DFT results

Compound; Case; Method; Remark; Anisotropic component (A∥ − A_iso)/2 of the ⁹¹Zr hyperfine tensor [MHz]
baddeleyite (ZrO2); O self-interstitial complexed with a Si substitutional on Zr (O_{i}–Si_{Zr}), charge +1, spin 1/2, about C1 symmetry, nucleus: Zr with 7 O at 2.06 to 2.25 Å, 3.01 Å from the atom with the most spin; r2SCAN on HSE06 geometries; "the isotropic part lacks core polarization; in a test radical the isotropic part was over 25% off the all-electron value"; -2.06